Calculated properties

PET-OMATPES, in a cluster expansion on structures that the potential relaxed and DFT didn't run on Ni3InSnS2 [R-3m], pair: In Sn finished: order–disorder transition temperature from an MLIP-based cluster expansion = 286 K, onset temperature of the fully disordered phase (ML-potential cluster expansion) = 2041 K, antisite fraction at 1000 K from an MLIP-based cluster expansion = 39.9 %, ordering energy from an MLIP-based cluster expansion = 5 meV atom⁻¹
PET-MAD, in a cluster expansion on structures that the potential relaxed and DFT didn't run on Mg₂CdIn [P4/mmm], pair: Cd In finished: order–disorder transition temperature from an MLIP-based cluster expansion = 110 K, onset temperature of the fully disordered phase (ML-potential cluster expansion) = 120 K, antisite fraction at 1000 K from an MLIP-based cluster expansion = 50 %, ordering energy from an MLIP-based cluster expansion = 4 meV atom⁻¹